Calculated properties

compound & system & theory & remark & result \\
\hline
bare amorphous Al2O3 & C atom (bonded to H and 2 C; one of 5 alike) of intact adsorbed aniline, coverage 0.90 per nm² & r2SCAN ΔSCF on r2SCAN+rVV10 geometries & not checked against measurements; one small patch, and a learned potential made the glass & C 1s core-level shift (CLS) vs. C bonded to H and 2 C in gas-phase aniline, averaged over 5 such atoms 0.94 eV; initial-state part of the C 1s shift (relative to C bonded to H and 2 C in gaseous aniline, a mean over 5 such atoms) 1.66 eV; final-state (screening) part of the C 1s shift (relative to C bonded to H and 2 C in gaseous aniline, a mean over 5 such atoms) -0.72 eV \\
(0001) face of beta-Si$_{3}$N$_{4}$ bearing 6.0 NH$_{2}$ and 6.0 NH species per square nanometre & C atom (in C4H12HfN2; bonded to 3 H and N; one of 4 alike) of the adsorbed product of the step N-H* + N-Hf(NMe2)3* → (N)2Hf(NMe2)2* + HNMe2 (earlier: Hf(NMe2)4 binds at N-H and loses NMe2 as HNMe2), coverage 0.67 per nm² & r2SCAN ΔSCF on r2SCAN+rVV10 geometries & not checked against measurements; the product may have lower forms & core-level C 1s binding-energy shift relative to C bonded to 3 H and N in gaseous Hf(NMe2)4, a mean over 8 such atoms -1.15 eV; ΔE$_{IS}$(C 1s) relative to C bonded to 3 H and N in gaseous Hf(NMe2)4, averaged over 8 such atoms -0.36 eV; relaxation part of the C 1s core-level binding-energy shift relative to C with 3 H and N neighbors in isolated gas-phase tetrakis(dimethylamino)hafnium, averaged over 8 such atoms -0.79 eV \\
clean (100)-oriented MgO surface & C atom (bonded to O and Mo, and to O of the surface) of intact adsorbed Mo(CO)6, coverage 0.71 per nm² & HSE06 ΔSCF on r2SCAN+rVV10 geometries & not checked against measurements; a bond of the surface opens; less sure, as electrons probably drifted into a level that the hole pulls down & core-electron binding-energy shift of C 1s relative to C bonded to O and Mo in molybdenum hexacarbonyl vapour -2.06 eV \\
pristine Co(0001) & C atom (in C2H5; bonded to 3 H and C) of the adsorbed product of the step ZnEt* → Zn* + Et* (earlier: ZnEt2 dissociates at its bond to Et), coverage 1.19 per nm² & PBEsol ΔSCF on r2SCAN+rVV10 geometries & not checked against measurements; the product may have lower forms & C 1s core-level shift vs. C bonded to 3 H and C in gaseous DEZ (adsorbate-free surface work function added) -0.73 eV \\
a-HfO$_{2}$ with OH coverage of 6.7 nm⁻² & C atom (in C6H16HfN2; bonded to 3 H and N; one of 2 alike) of the adsorbed product of the step O-H* + O-Hf(NEtMe)3* → (O)2Hf(NEtMe)2* + HNEtMe (earlier: Hf(NEtMe)4 binds at O-H and loses NEtMe as HNEtMe), coverage 0.84 per nm² & HSE06 ΔSCF on r2SCAN+rVV10 geometries & not checked against measurements; one small patch, and a learned potential made the glass; the product may have lower forms & core-level shift of C 1s, referenced to C bonded to 3 H and N in isolated Hf(NEtMe)4, mean of 4 such atoms -0.93 eV \\
pristine Cu(111) & C atom (bonded to H, 2 C and Zr; one of 5 alike) of intact adsorbed ZrCp(NMe2)3, coverage 0.67 per nm² & r2SCAN ΔSCF on r2SCAN+rVV10 geometries & not checked against measurements; a charge-transfer final state, so the main line may lie higher & core-level C 1s binding-energy shift (relative to C bonded to H, 2 C and Zr in gaseous ZrCp(NMe2)3, after adding the adsorbate-free surface's work function) 0.29 eV; final-state (screening) part of the C 1s shift (relative to C bonded to H, 2 C and Zr in gaseous ZrCp(NMe2)3, after adding the adsorbate-free surface's work function) -1.51 eV \\
hydroxylated monoclinic ZrO2(-111), with 4.5 bridging OH per nm² & C atom (bonded to 3 H and N; one of 6 alike) of intact adsorbed HfCp(NMe2)3, coverage 0.75 per nm² & r2SCAN ΔSCF on r2SCAN+rVV10 geometries & not checked against measurements; partly dissociated, with a bond stretched by over 18%; at best metastable, as a reacted form is lower; a bond of the surface opens & binding-energy shift of the C 1s photoelectron line from that of C with 3 H and one N as bonded neighbours in the gaseous HfCp(NMe2)3 precursor -1.12 eV; C 1s core-level shift in the initial-state approximation, referenced to C bonded to 3 H and N in gaseous tris(dimethylamido)cyclopentadienylhafnium 0.13 eV; final-state component of the C 1s CLS vs C bonded to 3 H and N in HfCp(NMe2)3(g) -1.25 eV \\
pristine W(110) & C atom (in C2H6Al; bonded to 3 H and Al, and to W of the surface) of the adsorbed product of the step AlHMe2 → AlMe2* + H*, coverage 0.88 per nm² & r2SCAN ΔSCF on r2SCAN+rVV10 geometries & not checked against measurements; the product may have lower forms & core-level C 1s binding-energy shift (relative to C bonded to 3 H and Al in gaseous AlHMe2, after adding the adsorbate-free surface's work function) -1.37 eV; initial-state part of the C 1s shift (relative to C bonded to 3 H and Al in gaseous AlHMe2, after adding the adsorbate-free surface's work function) 1.60 eV; final-state (screening) part of the C 1s shift (relative to C bonded to 3 H and Al in gaseous AlHMe2, after adding the adsorbate-free surface's work function) -2.97 eV \\